compound; space group; system; theory; remark; result
Al₂O₃ glass; -; reaction Al-O + CH3OH → Al-OCH3 + H-O of one molecule with one Al-O bond, at one 1.81 Å bond picked as typical, with the attacked Al bonded to 4 O, and the leaving O to 4 Al at angles of 105°, 106° and 109° to the bond, in the product; r2SCAN+rVV10; "a learned potential made the glass; other bonds change too"; "Bader charge of the attacked Al 2.49 e; Bader charge of the leaving O -1.54 e; Bader charge of the molecule's O -1.42 e; Bader charge of the transferred H 0.66 e"
clean Co(0001) compared with amorphous SiO₂ with an OH density of 4.1 nm⁻²; -; initial uptake of Mo(C6H6)2 with no inhibitor, precursor at 10 Pa; transition-state theory on r2SCAN+rVV10 (no better than guessing on published processes); "this method missed its lab check on sticking probabilities; first steps on ideal surfaces, not a film's selectivity; one patch of a glass that a learned potential made; the limits are for a further step that takes 1 s or no time; the slab has a lower form; this approach missed its lab check on selectivity; uptake on Co(0001) may be too high; uptake on SiO2 may be too low"; "lower limit of log10 of the uptake rate on Co(0001) over that on SiO2 (150 °C) 4.4; lower limit of log10 of the uptake rate on Co(0001) over that on SiO2 (250 °C) 4.4; lower limit of log10 of the uptake rate on Co(0001) over that on SiO2 (350 °C) 4.4; upper limit of log10 of the uptake rate on Co(0001) over that on SiO2 (150 °C) 7.3; upper limit of log10 of the uptake rate on Co(0001) over that on SiO2 (250 °C) 9.4; upper limit of log10 of the uptake rate on Co(0001) over that on SiO2 (350 °C) 10.7"
P solute at the fcc Cu Σ5 (001) twist grain boundary; -; one solute atom per 0.64 nm²; r2SCAN meta-GGA; only its sign was checked against measurements; "Rice-Wang change in the work of separation per solute atom (negative if embrittling) (solute left where the cleavage finds it) -0.47 eV; change in the work of separation per area (solute left where the cleavage finds it) -0.12 J/m²"
Mn_Mo-V_Te defect pair in a free-standing 2H-MoTe₂ monolayer; -; -; rev-vdW-DF2; such values missed their lab check; "transition level above valence band (+1/0) 0.02 eV; transition level below conduction band (+1/0) 1.09 eV; transition level relative to the vacuum level (+1/0) -5.06 eV; transition level above valence band (0/-1) 0.60 eV; transition level below conduction band (0/-1) 0.51 eV; transition level relative to the vacuum level (0/-1) -4.48 eV"
CH3N(CH3)CH2CHN(CH2)CH3 adsorbed on Al/Co-terminated CoAl(110); -; -; rev-vdW-DF2; this method missed its lab check; formation energy (against CH4(g), NH3(g) and H2(g)) 4.78 eV
organosilicate glass (SiCOH) with CH3/Si = 2/3 (Si₂₇C₁₈O₄₅H₅₄ model); -; one CO molecule, at one cell's lowest site, centred 2.84 Å from the nearest atom of the undisturbed glass, closest contact O to H 2.72 Å; rev-vdW-DF2 on r2SCAN+rVV10 geometries; "not checked against measurements; the glass is a bond-switching model"; solution energy (from the free gas, negative if bound) -0.25 eV
gaseous ZrCl3(dmp); -; name: trichloro(3-dimethylaminopropyl)zirconium; ωB97X-D3(BJ); -; zero-point energy 4.719 eV
gaseous Co(dmamp)2; -; dmamp: 1-dimethylamino-2-methyl-2-propoxo; ωB97M(2)//PBE0-D3(BJ); -; energy of the quartet relative to the doublet 67.4 kJ/mol
CaF2; Fm-3m; vanadium (V, which isn't a vacancy) on Ca's site; r2SCAN meta-GGA; -; "unpaired electrons (charge +3) 0.0; unpaired electrons (charge +2) 1; unpaired electrons (charge +1) 2; unpaired electrons (charge 0) 3; unpaired electrons (charge -1) 4; unpaired electrons (charge -3) 4"
ZnInGaO₄; R3m, no. 160; Fe substituting for Ga, ordered model, charge +1, 4 unpaired electrons, no free-carrier scattering, 1e20 defects/cm³; HSE06 (partly with r2SCAN force constants) + T-matrix and Boltzmann transport; "the same calculation in r2SCAN missed its lab check on dopants that give free carriers; the defect's scattering is probably a little low; leaves out scattering by the defect's spin or reorientation; the change in the bonds probably reaches beyond the atoms calculated; the real, disordered material conducts heat much less well"; "lattice thermal conductivity at 300 K (perpendicular to c) 27.0 W/(m K); lattice thermal conductivity at 300 K (along c) 19.2 W/(m K)"
baddeleyite-type HfO₂; -; Mn substituting for Hf, charge -1, spin 2, about C1 symmetry, nucleus: Mn with 6 O at 1.88 to 2.26 Å, part of the defect and with the most spin; HSE06 hybrid DFT; "transition-metal guests' couplings missed their lab check; the orbital term is left out, and may be large"; "principal ⁵⁵Mn hyperfine value (smallest in size) -72.6 MHz; principal ⁵⁵Mn hyperfine value (middle in size) -156 MHz; principal ⁵⁵Mn hyperfine value (largest in size) -173 MHz; core-polarization part of the isotropic ⁵⁵Mn hyperfine coupling -248 MHz"
gas-phase dissociation As(OMe)3 → As(OMe)2 + OCH3; -; -; B2GP-PLYP-D3(BJ)//ωB97X-D3(BJ); not checked against measurements; bond dissociation energy at 0 K 3.31 eV
amorphous In-Zn-O with In:Zn = 2:1; -; "In atom (bonded to 6 O; 3.20 Å from the defect) at an O vacancy (charge +2; the missing O was bonded to 3 In; nearest metals In at 2.2 Å, In at 2.4 Å, In at 2.6 Å, In at 3.2 Å and Zn at 3.3 Å)"; HSE06 on r2SCAN geometries; "such values missed their lab check, which had only other elements; a learned potential made the glass"; quadrupole coupling C_Q of ¹¹⁵In -147 MHz
amorphous Si3N4 with 4.3 NH2 and 4.3 NH per nm²; -; reaction B2H6 → B2H6* (in which its B-H bond parts), 1.16 nm² cell, gas at 10 Pa; transition-state theory on optB88-vdW//r2SCAN+rVV10; "r2SCAN+rVV10 missed its lab check on sticking probabilities; its edge-sharing tetrahedra may be unusually reactive; one patch of a glass that a learned potential made; other bonds change too; the slab has a lower form"; log10 of the reverse rate constant in s⁻¹ (250 °C) 7.0
C_i near the SiO₂/4H-SiC interface, polar (0001) and (000-1) faces; -; 1.0 Å into the amorphous SiO2 from interface 1, the Si face, (0001), of 4H-SiC against SiO2, bonded to 1 H + 1 O + 1 Si at charge +2, bonded to 1 O + 3 Si at charge -2, Fermi level at the VBM of 4H-SiC, against graphite; r2SCAN meta-GGA; "one site in one model; not checked against measurements"; formation energy (charge -2) 9.99 eV
SiO₂ glass; -; reaction Si-O + HF → Si-F + H-O of one molecule with one Si-O bond, at one 1.63 Å bond picked as typical, with the attacked Si bonded to 4 O, and the leaving O to 2 Si at an angle of 126° to the bond; r2SCAN+rVV10; "this method missed its lab check on reaction energies; a learned potential made the glass"; "free energy of reaction (each gas at 1 bar, 25 °C) 0.72 eV; free energy of reaction (each gas at 1 bar, 400 °C) 1.29 eV; free energy of reaction (each gas at 1 bar, 900 °C) 2.01 eV"
the reaction PF2O* → PFO* + F* on Rh(111); -; -; RPBE//rev-vdW-DF2; not checked against measurements; reaction energy (each species adsorbed separately) 0.69 eV
tetragonal (P42/nmc) ZrO2 with In on 6.25% of the cation sites and compensating vacancies on 1.56% of the O sites; -; clamped to the polar phase's (001) plane at 0% biaxial strain, in its own lowest orientation, one quasi-random Zr30In2O63 cell; r2SCAN+rVV10; -; "mean Born effective charge of In 3.63 e; mean Born effective charge of Zr 5.39 e; mean Born effective charge of O -2.68 e"
the reaction BCl* → B* + Cl* on Ir(111); -; -; RPBE//rev-vdW-DF2; -; activation barrier from the adsorbed reactant 1.51 eV
gaseous Ir(C2H5)Cl2; -; -; ωB97X-D3(BJ); a species has a lower, rearranged form; dipole moment 1.78 D
wurtzite GaN; -; interstitial Mo, net spin 2 μB at charge +4 and 3 μB at charge +3, in a metastable form at charge +4; HISS; "an unsure charge correction; the carrier changes its orbital on the way; from an extrapolated curve; such barriers missed their lab check, and real ones can be far lower"; classical capture barrier from the configuration-coordinate curves (hole capture at charge +3) 0.04 eV
gas-phase silyl group transfer between IrCl(CO)₃ and Si₂H₆ producing Ir(SiH₃)(CO)₃ and SiH₃Cl; -; -; ωB97M-V//ωB97X-D3(BJ); not checked against measurements; "reaction enthalpy at 298 K -59.4 kJ/mol; Gibbs energy of reaction at 100 °C and 1 bar -62.2 kJ/mol; Gibbs energy of reaction at 200 °C and 1 bar -62.4 kJ/mol; Gibbs energy of reaction at 300 °C and 1 bar -62.4 kJ/mol; Gibbs energy of reaction at 400 °C and 1 bar -62.4 kJ/mol"
W (110), bare; -; "reaction PC4H11O3* → PC4H10O2* + HO* at a full inhibitor layer of butylphosphonic acid (bound by BuPO3H2 → PC4H10O3* + ½ H2; 5.4 per nm²), 1.48 nm² cell"; optB88-vdW//r2SCAN+rVV10; "r2SCAN+rVV10 missed its lab check on layers' densities and losses; other bonds change too; the initial surface has a lower form; the products may lie far above their lowest places"; reaction energy (to the adsorbed products) -0.03 eV
elementary step *CH₃O → *HCHO + *H over Sc/Si-terminated ScSi(010) (lattice parameters ordered c < a < b); -; -; r2SCAN+rVV10//rev-vdW-DF2; not checked against measurements; reaction energy (each species adsorbed separately) 0.52 eV